Calculated properties

## Fe3 Ir1 (I4/mmm)
r²SCAN results
atomic volume: 12.9 Å3/atom